{"formula": "rhombohedral ordered ZnS0.5Te0.5", "sg": "#160", "case": "neutral zinc monovacancy (next to 3 S and 1 Te), supercell size: 28 atoms", "xc": "r2SCAN meta-GGA", "average displacement of first-nearest-neighbor atoms away from the defect site [Å]": 0.056, "greatest distance moved by any host atom [Å]": 0.241}